Relaxed structures from a DFT study of Bi on P's site at the In core of the 90° Shockley partial in InP (F-43m)

They can include metastable forms and reference structures, such as a clean host or a free molecule. Learned potentials proposed many of the starting structures, and made any amorphous part.

The defect in the dipole's cell (BiIn288P287, charge +1, net moment 1 μB), relaxed in r2SCAN:
576
Lattice="20.4103 -20.5032 0.021 22.9027 20.5032 -0.0398 0 0 16.707" pbc="T T T"
P 16.278 -14.11 0.02
In 18.69 -13.247 0.016
P 11.416 -10.691 0.026
P 18.67 -10.684 0.012
In 13.843 -9.834 0.014
In 21.081 -9.824 0.008
In 28.263 -9.808 0.003
P 21.131 -7.263 0.004
P 28.283 -7.264 0.001
In 8.98 -6.366 0.011
In 16.331 -6.419 0.007
In 23.538 -6.391 0
In 30.685 -6.44 0.016
P 16.474 -3.858 0.004
P 37.674 -3.899 0.014
In 18.921 -3 -0.002
P 19.314 -0.458 0.001
In 14.408 0.566 0.005
P 36.872 2.923 0.003
P 22.045 2.99 -0.013
In 39.28 3.83 -0.014
In 17.291 3.854 -0.008
P 31.877 6.349 0.034
P 17.393 6.404 0.003
P 24.587 6.422 -0.01
In 34.306 7.223 0.002
In 12.658 7.272 -0.013
In 19.795 7.264 -0.007
In 27.015 7.264 -0.006
P 12.649 9.806 -0.009
P 19.823 9.818 0.001
P 27.055 9.828 -0.009
In 15.043 10.651 0.031
In 22.222 10.683 -0.012
In 29.478 10.682 0.005
P 22.179 13.24 -0.016
P 29.464 13.254 -0.016
In 17.382 14.062 0.001
In 24.582 14.092 -0.023
In 19.626 17.503 -0.023
In 31.872 3.766 0.097
P 15.001 13.191 0.08
In 33.119 -3.056 0.23
P 33.831 -0.644 0.768
P 35.982 -0.54 1.887
P 29.998 -0.495 1.994
P 7.092 -0.421 2.044
P 15.663 -0.429 2.02
P 22.923 -0.425 2.05
In 4.67 0.436 2.032
In 25.374 0.449 1.979
In 23.232 17.509 2.047
P 22.882 20.059 2.039
P 17.624 -17.521 2.102
In 20.024 -16.655 2.099
P 19.91 -14.099 2.099
P 27.074 -14.025 2.082
In 15.024 -13.296 2.11
In 22.308 -13.237 2.096
P 15.037 -10.714 2.106
P 22.28 -10.681 2.092
P 29.448 -10.657 2.087
In 31.86 -9.872 2.09
In 10.21 -9.797 2.117
In 17.458 -9.84 2.103
In 24.673 -9.806 2.092
P 17.516 -7.269 2.107
P 24.711 -7.255 2.086
P 31.849 -7.343 2.085
P 10.233 -7.206 2.103
In 12.688 -6.394 2.093
In 19.941 -6.411 2.095
In 27.111 -6.409 2.084
P 27.21 -3.856 2.069
P 5.233 -3.834 2.094
P 12.779 -3.823 2.061
P 20.093 -3.849 2.095
In 15.256 -2.978 2.074
In 22.517 -2.967 2.074
In 29.609 -3.034 2.075
In 36.511 -3.03 2.113
In 7.652 -2.944 2.084
In 18.119 0.428 2.054
In 40.872 0.431 2.057
P 4.381 2.988 2.062
P 18.444 2.974 2.077
P 25.692 2.995 2.053
P 11.383 3.131 2.131
In 35.557 3.682 2.103
In 28.157 3.816 2.058
In 6.723 3.944 2.073
In 13.775 3.923 2.116
In 20.859 3.851 2.07
P 35.505 6.292 2.078
P 20.978 6.406 2.08
P 28.233 6.386 2.074
P 13.826 6.459 2.095
In 30.672 7.221 2.128
In 9.058 7.312 2.058
In 16.231 7.27 2.096
In 23.386 7.276 2.077
P 16.239 9.811 2.112
P 23.427 9.834 2.078
P 30.699 9.807 2.095
In 18.631 10.675 2.089
In 25.84 10.688 2.076
P 18.583 13.224 2.089
P 25.812 13.25 2.068
In 20.972 14.09 2.074
In 28.227 14.107 2.07
P 20.847 16.642 2.057
In 34.227 -6.491 2.21
P 33.033 2.864 2.231
P 34.166 -3.963 2.351
In 32.34 0.38 2.554
In 10.815 0.7 2.708
In 28.811 0.432 4.031
In 37.221 0.41 3.987
In 8.334 0.631 4.023
P 30.645 -4.055 4.146
P 26.421 -0.431 4.122
P 39.697 -0.44 4.131
In 21.722 0.443 4.137
P 22.051 2.991 4.15
In 39.293 3.829 4.148
In 24.481 3.857 4.14
P 24.459 16.651 4.139
In 19.665 17.527 4.148
P 21.23 -17.522 4.185
In 23.617 -16.651 4.182
P 16.284 -14.114 4.191
P 23.504 -14.099 4.183
In 18.695 -13.251 4.186
In 25.884 -13.215 4.184
P 11.418 -10.702 4.199
P 18.678 -10.69 4.185
P 25.849 -10.671 4.18
In 13.84 -9.823 4.195
In 21.086 -9.829 4.181
In 28.245 -9.845 4.176
P 21.138 -7.27 4.177
P 28.247 -7.309 4.172
P 13.881 -7.243 4.2
In 30.663 -6.572 4.177
In 16.315 -6.383 4.19
In 23.539 -6.393 4.172
In 9.027 -6.278 4.187
P 37.716 -3.879 4.19
P 16.433 -3.807 4.195
P 23.677 -3.839 4.163
P 9.054 -3.657 4.17
In 3.957 -2.993 4.174
In 11.616 -2.989 4.191
In 18.898 -2.971 4.176
In 26.083 -2.976 4.155
P 3.583 -0.444 4.152
P 19.264 -0.424 4.171
In 1.161 0.432 4.155
In 14.763 0.452 4.21
P 29.346 2.948 4.172
P 14.924 3.002 4.18
P 36.872 2.96 4.178
P 7.859 3.145 4.177
In 17.323 3.859 4.181
In 10.212 4.065 4.163
P 31.874 6.332 4.236
P 17.402 6.408 4.184
P 24.599 6.419 4.156
P 10.24 6.574 4.186
In 34.307 7.21 4.167
In 12.658 7.326 4.175
In 19.802 7.268 4.172
In 27.024 7.274 4.157
P 19.826 9.819 4.173
P 27.072 9.845 4.161
P 12.646 9.855 4.175
In 15.056 10.646 4.205
In 22.224 10.686 4.168
In 29.496 10.716 4.173
P 15.03 13.179 4.248
P 22.181 13.241 4.162
P 29.505 13.302 4.156
In 17.398 14.077 4.181
In 24.583 14.095 4.155
P 12.396 -0.51 4.281
In 31.856 3.745 4.314
In 32.941 -3.109 4.437
P 32.262 -0.622 5.071
P 30.187 -0.622 5.921
P 36.184 -0.477 6.137
P 7.227 -0.372 6.136
In 29.595 -3.111 6.218
In 22.521 -2.966 6.25
In 7.65 -2.922 6.237
P 22.897 -0.423 6.226
In 4.777 0.445 6.21
In 40.904 0.435 6.197
In 25.314 0.469 6.222
P 25.667 3.01 6.239
P 11.411 3.114 6.239
In 20.893 3.857 6.248
In 28.116 3.855 6.228
In 23.403 7.279 6.246
In 25.849 10.691 6.249
P 25.817 13.255 6.242
In 28.231 14.115 6.239
P 20.861 16.65 6.239
In 23.247 17.517 6.234
P 22.927 20.068 6.216
P 17.619 -17.521 6.28
In 20.024 -16.659 6.275
P 19.906 -14.102 6.276
P 27.072 -14.023 6.288
In 15.074 -13.252 6.281
In 22.305 -13.241 6.272
P 15.062 -10.686 6.278
P 22.278 -10.684 6.271
P 29.444 -10.623 6.281
In 10.213 -9.796 6.283
In 17.479 -9.826 6.271
In 24.669 -9.805 6.265
In 31.858 -9.844 6.29
P 17.533 -7.262 6.263
P 24.706 -7.256 6.262
P 31.852 -7.311 6.29
P 10.229 -7.202 6.278
In 12.678 -6.368 6.301
In 19.953 -6.405 6.262
In 27.108 -6.424 6.26
P 27.194 -3.875 6.251
P 5.236 -3.822 6.258
P 12.762 -3.781 6.338
P 20.101 -3.846 6.25
In 36.526 -3.021 6.267
In 15.259 -2.926 6.309
In 18.148 0.439 6.311
In 11.495 0.601 6.327
P 4.384 2.987 6.254
P 18.486 2.985 6.263
In 35.651 3.834 6.282
In 6.722 3.941 6.28
In 13.83 3.929 6.274
P 20.996 6.415 6.256
P 28.22 6.415 6.254
P 35.554 6.396 6.263
P 13.832 6.463 6.254
In 30.659 7.249 6.297
In 9.04 7.349 6.278
In 16.239 7.278 6.276
P 16.243 9.819 6.293
P 23.436 9.838 6.253
P 30.695 9.826 6.267
In 18.639 10.671 6.263
P 18.598 13.218 6.26
In 20.982 14.097 6.253
In 34.246 -6.498 6.353
P 34.202 -3.959 6.45
P 15.696 -0.383 6.41
P 33.226 2.931 6.415
In 33.879 0.45 6.766
In 29.108 0.441 8.149
P 26.608 -0.415 8.234
In 37.379 0.396 8.191
P 16.489 -3.854 8.349
P 23.689 -3.823 8.338
P 30.788 -3.847 8.345
In 11.294 -3.015 8.329
In 18.934 -2.992 8.349
In 26.097 -2.944 8.329
P 10.485 -0.536 8.295
P 19.373 -0.458 8.34
P 3.655 -0.424 8.341
P 39.778 -0.45 8.302
In 1.204 0.432 8.341
In 21.769 0.452 8.324
P 7.922 3.042 8.338
P 22.065 3 8.34
P 29.378 2.981 8.293
In 39.301 3.835 8.338
In 24.485 3.875 8.332
P 24.592 6.428 8.342
P 10.25 6.484 8.336
In 12.654 7.292 8.346
In 19.835 7.301 8.347
In 27.016 7.267 8.347
P 12.65 9.822 8.343
P 27.049 9.828 8.345
In 22.242 10.703 8.344
P 29.438 13.239 8.338
P 22.196 13.258 8.343
In 17.401 14.046 8.347
In 24.601 14.109 8.335
P 24.484 16.666 8.323
In 19.654 17.499 8.329
P 21.228 -17.525 8.363
In 23.608 -16.647 8.361
P 16.286 -14.109 8.373
P 23.506 -14.09 8.36
In 18.699 -13.247 8.367
In 25.873 -13.166 8.358
P 11.414 -10.683 8.38
P 18.678 -10.684 8.362
P 25.867 -10.623 8.356
In 13.845 -9.84 8.368
In 21.087 -9.821 8.359
In 28.263 -9.768 8.359
P 13.907 -7.269 8.358
P 21.139 -7.26 8.354
P 28.3 -7.225 8.355
In 8.948 -6.398 8.367
In 16.339 -6.414 8.357
In 23.544 -6.383 8.351
In 30.708 -6.407 8.367
P 37.704 -3.914 8.351
P 8.855 -3.835 8.356
In 3.988 -2.976 8.359
In 8.136 0.489 8.351
P 36.886 2.931 8.358
P 15.003 3.123 8.358
In 31.867 3.769 8.442
In 17.385 3.92 8.353
In 10.282 3.951 8.363
P 31.875 6.352 8.384
P 17.441 6.459 8.359
In 34.301 7.234 8.351
P 19.843 9.849 8.354
In 15.048 10.655 8.382
In 29.47 10.673 8.357
P 15.012 13.197 8.429
In 14.528 0.613 8.505
In 33.198 -3.074 8.61
P 33.942 -0.607 9.221
In 12.059 0.603 9.915
P 36 -0.621 10.109
P 12.776 -3.764 10.335
P 30.016 -0.486 10.319
In 25.379 0.456 10.332
P 27.068 -14.025 10.428
In 22.311 -13.236 10.45
P 22.282 -10.679 10.446
P 29.44 -10.634 10.437
In 31.856 -9.868 10.443
In 24.673 -9.797 10.447
P 31.845 -7.339 10.439
P 24.714 -7.246 10.439
In 19.947 -6.41 10.445
In 27.114 -6.396 10.441
In 12.682 -6.349 10.409
P 20.102 -3.849 10.444
P 27.217 -3.843 10.418
In 22.523 -2.961 10.425
In 29.619 -3.026 10.425
In 15.291 -2.94 10.413
P 15.887 -0.436 10.417
P 22.937 -0.42 10.405
In 18.268 0.436 10.433
In 40.887 0.439 10.407
P 4.378 2.985 10.427
P 18.501 2.99 10.438
P 25.695 3.001 10.41
P 11.43 3.053 10.421
In 35.54 3.701 10.435
In 28.157 3.824 10.413
In 6.716 3.939 10.396
In 20.897 3.867 10.433
In 13.793 3.969 10.419
P 35.502 6.302 10.427
P 20.999 6.422 10.437
P 28.234 6.392 10.428
P 13.842 6.495 10.444
In 9.04 7.34 10.398
In 16.25 7.287 10.447
In 23.403 7.287 10.435
P 23.436 9.845 10.436
P 30.701 9.815 10.446
In 18.641 10.684 10.446
In 25.848 10.697 10.435
P 18.592 13.232 10.448
P 25.818 13.259 10.429
In 20.981 14.098 10.433
In 28.232 14.116 10.433
P 20.856 16.652 10.422
In 23.244 17.517 10.409
P 22.908 20.068 10.383
P 17.636 -17.517 10.458
In 20.039 -16.654 10.455
P 19.913 -14.099 10.453
In 15.027 -13.298 10.459
P 15.043 -10.72 10.455
In 10.213 -9.786 10.473
In 17.463 -9.843 10.452
P 17.525 -7.274 10.452
P 10.234 -7.194 10.454
P 5.237 -3.823 10.461
In 36.519 -3.13 10.455
In 7.654 -2.932 10.479
P 7.219 -0.385 10.544
In 4.773 0.442 10.469
In 30.671 7.23 10.477
P 16.249 9.826 10.464
In 34.231 -6.524 10.566
P 33.022 2.881 10.583
P 34.168 -3.993 10.735
In 32.333 0.407 10.946
P 12.397 -0.468 12.223
P 39.572 -0.439 12.41
In 28.815 0.429 12.369
In 37.077 0.413 12.381
P 21.231 -17.522 12.547
In 23.617 -16.65 12.543
P 16.274 -14.121 12.543
P 23.502 -14.098 12.54
In 18.688 -13.256 12.538
In 25.882 -13.215 12.532
P 18.674 -10.695 12.538
P 25.845 -10.672 12.533
In 13.839 -9.819 12.532
In 21.083 -9.831 12.534
In 28.242 -9.847 12.537
P 21.135 -7.272 12.531
P 28.242 -7.312 12.528
P 13.882 -7.238 12.509
In 30.658 -6.58 12.535
In 16.32 -6.394 12.532
In 23.537 -6.392 12.526
In 9.036 -6.266 12.545
P 30.632 -4.063 12.497
P 16.448 -3.825 12.529
P 23.674 -3.837 12.516
P 9.077 -3.646 12.537
In 3.957 -2.993 12.542
In 18.909 -2.975 12.525
In 26.08 -2.972 12.505
In 11.645 -2.93 12.478
P 3.576 -0.445 12.528
P 26.423 -0.427 12.475
In 1.152 0.432 12.519
In 14.768 0.416 12.518
In 21.776 0.444 12.517
P 29.344 2.948 12.523
P 14.922 2.985 12.487
P 22.064 2.995 12.521
P 36.846 2.961 12.508
P 7.86 3.144 12.492
In 39.284 3.821 12.494
In 17.312 3.851 12.514
In 24.491 3.861 12.504
In 10.228 4.035 12.471
P 17.405 6.404 12.533
P 24.604 6.422 12.517
P 10.244 6.553 12.482
In 34.304 7.213 12.522
In 12.653 7.327 12.523
In 19.803 7.268 12.524
In 27.029 7.276 12.516
P 19.826 9.821 12.531
P 27.077 9.847 12.517
P 12.642 9.855 12.527
In 22.224 10.687 12.524
In 29.5 10.719 12.527
P 22.18 13.243 12.522
P 29.514 13.306 12.513
In 17.395 14.064 12.543
In 24.583 14.095 12.515
P 24.457 16.652 12.504
In 19.636 17.526 12.496
P 11.418 -10.699 12.551
P 37.696 -3.888 12.567
P 19.341 -0.438 12.563
In 8.324 0.629 12.637
P 31.869 6.347 12.587
In 15.056 10.635 12.561
P 15.028 13.166 12.609
In 31.844 3.767 12.668
In 32.923 -3.119 12.809
P 32.225 -0.632 13.398
In 10.839 0.72 13.804
P 30.16 -0.64 14.266
P 36.1 -0.481 14.529
In 40.788 0.424 14.517
P 11.392 3.121 14.524
In 13.782 3.912 14.547
P 22.824 20.062 14.526
P 17.596 -17.524 14.627
In 20.005 -16.662 14.625
P 19.895 -14.105 14.63
P 27.076 -14.023 14.632
In 15.067 -13.25 14.635
In 22.296 -13.243 14.625
P 15.053 -10.681 14.624
P 22.27 -10.687 14.625
P 29.447 -10.658 14.627
In 31.854 -9.86 14.646
In 10.215 -9.797 14.639
In 17.474 -9.829 14.625
In 24.663 -9.815 14.62
P 17.526 -7.265 14.617
P 24.697 -7.265 14.617
P 31.841 -7.329 14.647
P 10.238 -7.204 14.628
In 12.69 -6.381 14.615
In 19.948 -6.409 14.618
In 27.099 -6.437 14.618
P 20.098 -3.851 14.61
P 27.172 -3.887 14.602
P 5.239 -3.838 14.619
P 12.779 -3.808 14.619
In 29.571 -3.131 14.572
In 15.26 -2.978 14.638
In 22.521 -2.97 14.608
In 36.486 -3.021 14.639
In 7.659 -2.946 14.612
P 7.094 -0.426 14.625
P 22.915 -0.429 14.614
In 4.679 0.438 14.64
In 18.135 0.429 14.645
In 25.332 0.464 14.593
P 4.387 2.99 14.615
P 18.448 2.975 14.615
P 25.672 3.006 14.602
In 20.866 3.848 14.606
In 28.121 3.849 14.589
In 35.629 3.819 14.641
In 6.729 3.946 14.595
P 20.982 6.405 14.612
P 28.223 6.41 14.611
P 35.552 6.385 14.612
P 13.829 6.45 14.595
In 9.062 7.308 14.604
In 16.23 7.268 14.62
In 23.393 7.27 14.603
P 16.239 9.809 14.65
P 23.431 9.829 14.608
P 30.697 9.828 14.622
In 18.632 10.668 14.62
In 25.845 10.682 14.605
P 18.586 13.215 14.626
P 25.815 13.245 14.598
In 20.968 14.098 14.606
In 28.23 14.102 14.596
P 20.832 16.654 14.59
In 23.219 17.516 14.584
In 34.234 -6.513 14.71
P 15.677 -0.433 14.713
In 30.659 7.251 14.657
P 34.173 -3.982 14.812
P 33.201 2.939 14.754
In 33.752 0.442 15.142
In 29.127 0.429 16.515
P 26.622 -0.426 16.6
Bi 11.403 -0.191 16.632
In 37.31 0.368 16.623
P 21.214 -17.519 16.711
In 23.6 -16.643 16.711
P 23.502 -14.089 16.712
In 25.876 -13.182 16.71
P 25.861 -10.641 16.709
P 13.894 -7.261 16.708
P 30.736 -3.892 16.696
P 8.944 -3.784 16.706
P 23.685 -3.832 16.697
In 3.965 -2.996 16.705
In 11.44 -3.048 16.698
In 26.094 -2.951 16.688
P 3.49 -0.462 16.684
P 39.733 -0.449 16.659
In 1.076 0.429 16.67
In 21.732 0.443 16.688
In 8.154 0.569 16.683
P 29.385 2.972 16.651
P 7.912 3.09 16.688
P 14.858 3.067 16.693
In 10.293 3.925 16.675
In 24.472 3.867 16.688
P 10.257 6.464 16.687
P 24.46 16.648 16.666
